First-principles data

Formula, Space group, Case, Functional, Remark, Result
L1₂-ordered Pt₃Ag, -, -, DFT (PBE), doubtful: it includes the strain energy of another functional's geometry, formation energy 0.05 eV per atom
Mn₂Ir₄HgGe, "R3̄m, #166", under biaxial strain of +1.5% in the (0001) plane, DFT (PBE), -, a-axis lattice constant 4.444 Å; c-axis lattice parameter 21.39 Å; volumetric mass density 15.69 g cm⁻³; mean NN distance 2.575 Å; d_min(Mn–first shell) 2.607 Å; maximum first-shell bond length around manganese 3.167 Å
Sn2GeSiO8, P2/m, "+4.5% biaxial strain in the (001) plane, other dimensions held", DFT (PBE), -, hole effective mass (harmonic mean over directions) 2.837 m_0
HfSiC₂, "P3m1, #156", under biaxial strain of -1.5% in the (112̄0) plane, HSE06 hybrid DFT, -, theoretical VBM–CBM gap 1.54 eV
ZrSiCSn, "Pmm2, #25", -, PET-OMat-S (machine-learned potential), -, formation energy 0.33 eV per atom
Ga₃AlP₂N₂, "P3m1, #156", -, PET-MAD-S 1.6 (machine-learned potential), without LO-TO splitting, highest optical phonon frequency at Γ 655 cm-1
SrNi₂O₄, "Pnma, #62", -, PBE+U, -, formation energy -1.59 eV per atom
Pd₃Zn₃Al₂, "Pmm2, #25", at 3 GPa, PET-OMat-S (machine-learned potential), -, volume per atom 14.4 Å^3/atom
PbCdS₂, "P3m1, #156", at 0.5 GPa, HSE06 hybrid DFT, -, theoretical VBM–CBM gap 1.88 eV
InBNP, "P3m1, #156", at 4 GPa, DFT (PBEsol), -, volumetric change -2.750 %
Nb₂CS, "P6₃/mmc, #194", using the Zr₂CS cell parameters, DFT (PBEsol), -, mean NN distance 2.368 Å; ⟨d⟩ from the Nb site to its 3 NNs 2.245 Å
WSSe, -, "2D form, in-plane εxx = εyy = +2%", GFN1-xTB (tight binding), -, "theoretical direct gap Eg,dir 1.792 eV"
HgBe₃S₃Se, "P3m1, #156", -, r2SCAN meta-GGA, -, volume per atom 17.6 Å^3/atom
ordered Ge₀.₂₅Si₀.₇₅O₂, "C2, #5", under biaxial strain of +1% in the (001) plane, DFT (PBE), -, volume per atom 15.7 Å^3/atom
Ta₃WSi₄C₈, "I4̄m2, #119", -, DFT (PBEsol), -, electronic DOS in a window of about ±0.4 eV centered on the Fermi energy 0.533 states/eV per atom
Cr₂MnF₁₂, "I4̄2d, #122", -, PBE+U, -, magnetic moment 0.47 μB/atom